With scqubits, we obtain for face-centered cubic lead (resistance: 4, gap: 1.58) a limiting temperature of the qubit of 1.08 K and a common logarithm of the relaxation time in μs that quasiparticles allow at 0.5 K of 10.8.